{"formula": "S-covered Ir(111) at a coverage of 1.3 S atoms/nm², starting from the clean surface", "case": "reaction 1/2 S2(g) → S(surface), 0.76 nm² cell", "xc": "r²SCAN+rVV10", "remark": "this method missed its lab check", "coverage-averaged reaction energy, 0 → this coverage [eV]": -3.34}
{"formula": "amorphous In-Ga-Zn oxide (In:Ga:Zn = 4:2:3)", "case": "O atom (of a hydroxyl; neighbours In at 2.13 Å (which has 5 O), Zn at 2.16 Å (4 O), In at 2.22 Å (5 O); H at 0.976 Å; 0.98 Å from the defect) at interstitial H (charge +1; as a hydroxyl; nearest metals In at 2.6 Å, In at 2.7 Å, Zn at 2.9 Å, In at 3.2 Å and In at 3.3 Å)", "xc": "r²SCAN ΔSCF", "remark": "a learned potential made the glass; without the cell's charged background, about 0.2 eV higher per unit of positive charge", "O 1s XPS binding energy shift vs. the mean over O atoms in the defect-free film [eV]": 1.84}
{"formula": "(Al, Ta) co-doped rutile TiO2 with 1 Al and 1 Ta on Ti sites in 8 formula units", "case": "lowest arrangement found, (110) film at -2% biaxial strain, space group Cm, the ideal rutile cell's axes a ≤ b", "xc": "r²SCAN+rVV10", "remark": "not checked against measurements; for one orientation of the dopants; undoped rutile TiO2 comes out much too soft; includes local shifts around the defects", "mean polar displacement Δ_Ti along a [Å]": 0.024, "b component of the average Ti polar displacement [Å]": 0.024, "avg. Ti polar shift ∥ c [Å]": 0.024}
{"formula": "bond scission of adsorbed Al(CH3)Cl that gives AlCl* and CH3* on the Al-terminated (100) surface of RuAl", "xc": "RPBE//rev-vdW-DF2", "remark": "this method puts whole depositions too far uphill", "ΔE of reaction with adsorbates at infinite separation [eV]": 0.34}
{"formula": "single Sb atom adsorbed on Cu(100)", "xc": "transition-state theory on RPBE with r²SCAN+rVV10's prefactor", "remark": "the same calculation in r2SCAN+rVV10 missed its lab check on barriers; the prefactor is assumed, and may be tenfold off", "per-path rate constant for adatom exchange with a surface atom at 25 °C [s⁻¹]": 0.024, "per-path rate constant for adatom exchange with a surface atom at 100 °C [s⁻¹]": 16, "per-path rate constant for adatom exchange with a surface atom at 250 °C [s⁻¹]": 26000, "per-path rate constant for adatom exchange with a surface atom at 400 °C [s⁻¹]": 1.6e+06}
{"formula": "Ru(cyclo[CCHCHCHCHCH])(chd) adsorbed on Ru(0001) precovered with 1.3 C6H6 per nm²", "case": "1.59 nm² cell, chd: 1,3-cyclohexadiene", "xc": "RPBE//rev-vdW-DF2", "remark": "the same calculation in rev-vdW-DF2 missed its lab check on clean surfaces", "E_form (ref. Ru(s), CH4(g), H2(g)) [eV]": 15.09, "shift in adsorption energy vs. the clean surface (positive if weaker) [eV]": 0.84}
{"formula": "amorphous InZnO_x (In/Zn = 1/3)", "case": "Zn atom (bonded to 4 O; to 5 O without the defect; 2.92 Å from the defect) at interstitial H (charge -1; as H on metal; nearest metals Zn at 1.6 Å, Zn at 1.7 Å, Zn at 2.6 Å, Zn at 2.6 Å and Zn at 2.8 Å)", "xc": "r2SCAN", "remark": "such values missed their lab check; a learned potential made the glass; usually not the lowest form at this charge; includes a lasting rearrangement of the glass; the sign means little, as η is near 1", "electric quadrupole interaction constant C_Q(⁶⁷Zn) [MHz]": -24.0, "asymmetry parameter η of the electric field gradient tensor": 0.92}
{"formula": "one excess Ga atom in amorphous carbon hydrogenated to 36 at.% H", "case": "Fermi level at mid-gap", "xc": "r2SCAN", "remark": "not checked against measurements; the glass is a bond-switching model; no lower charge was tried; charge or spin leaves the guest in some cells", "most stable charge state [e]": 0.00}
{"formula": "bare W(110)", "case": "ordered monolayer of the alcohol C4H10O (R-OH → RO* + ½ H2, R = butyl), 4.04 molecules per nm², 2 per cell", "xc": "optB88-vdW on rev-vdW-DF2 geometries", "remark": "not checked against measurements", "monolayer formation energy per molecule from the uncoated substrate and the vapor (negative values favorable) [eV]": -1.98}
{"formula": "bare tetragonal W2N(001), of the β-Mo2N type", "case": "aniline adsorbed, 1.46 nm² cell", "xc": "RPBE//r²SCAN+rVV10", "remark": "not checked against measurements; its electronic state is in doubt; the slab has a lower form", "ΔE_ads for the molecularly adsorbed state (negative = stable) [eV]": -1.28}
{"formula": "amorphous Al2O3 with 7.2 OH per nm²", "case": "surface O atom (bonded to H, and to Si of the adsorbate; donating an H bond to O; 1.2 Å below the adsorbate-free surface's top heavy atom) beside reacted SiH2 (turned into H3OSi (with OH from the slab, on Al)), coverage 0.90 per nm²", "xc": "PBEsol ΔSCF on r²SCAN+rVV10 geometries", "remark": "its lab check passed, but had no case like this; one small patch, and a learned potential made the glass; the surface is metastable, as it has a lower form; other products may be lower", "O 1s binding energy (referenced to the vacuum level of the adsorbate-free surface, calibrated to one measured line) [eV]": 537.02, "O 1s chemical shift referenced to the substrate's own O 1s line [eV]": 0.98}
{"formula": "GeH4 adsorbed on a bare NiSi(010) slab, Pnma convention with the shortest lattice constant along b", "case": "coverage 0.89 per nm², intact", "xc": "vdW-DF2", "remark": "not checked against measurements; partly dissociated, with a bond stretched by over 18%; the thin slab distorts; the surface is metastable, as it has a lower form; at best metastable, as a reacted form is lower in r2SCAN+rVV10", "ΔE_ads (negative means binding) [eV]": 0.07}
{"formula": "free-standing (001)-cut membrane of rutile-structured TiO2 (P42/mnm) comprising 10 cationic layers", "case": "at -2% biaxial strain, bare", "xc": "r²SCAN+rVV10", "remark": "not checked against measurements", "cation Bader charge averaged over cation layer 1 (layer 1 at the face with the higher vacuum level) [e]": 2.22, "cation Bader charge averaged over cation layer 2 (layer 1 at the face with the higher vacuum level) [e]": 2.32, "cation Bader charge averaged over cation layer 3 (layer 1 at the face with the higher vacuum level) [e]": 2.33, "cation Bader charge averaged over cation layer 4 (layer 1 at the face with the higher vacuum level) [e]": 2.35, "cation Bader charge averaged over cation layer 5 (layer 1 at the face with the higher vacuum level) [e]": 2.35, "cation Bader charge averaged over cation layer 6 (layer 1 at the face with the higher vacuum level) [e]": 2.35}
{"formula": "the aqueous cleavage of the Ge-O bond of GeCl2(OH)-OGeH3 (a cluster model of GeO2) by OH⁻", "case": "3 further explicit waters, etchant at 1 mol/L, associative path", "xc": "r²SCAN-D4/SMD//B3LYP-D4", "remark": "this method missed its lab check", "G_rel of the 3rd intermediate (adduct, T = 25 °C, zero at isolated reactants) [kJ mol⁻¹]": -35.1, "ΔG(TS4) vs. separated reactants (Ge–O cleavage, 25 °C) [kJ mol⁻¹]": -28.1, "Gibbs energy ΔG of the post-reactive complex relative to the reactants at infinite separation (25 °C) [kJ mol⁻¹]": -64.2}
{"formula": "pentatitanium trisilicide (Ti5Si3)", "sg": "P63/mcm, #193", "case": "missing silicon atom (v_Si)", "xc": "RPBE", "remark": "the same calculation in r2SCAN missed its lab check on diffusion in compounds", "E_m along c [eV]": 2.10, "E_a of diffusion along [001], formation energy included, stoichiometric material at 300 °C [eV]": 4.08}
{"formula": "4H-silicon carbide", "sg": "P63mc, #186", "case": "tungsten at an interstitial site (W_i)", "xc": "G0W0@r²SCAN + r²SCAN relaxation energies", "remark": "a lower state may be missing; spin-orbit coupling matters here, and is left out; less sure for a partly filled d or f shell; the host's gap may be too narrow; not converged with the cell's size; not checked against measurements", "ε(2+/+) − E_v [eV]": 1.38, "ε(+/0) − E_v [eV]": 2.06}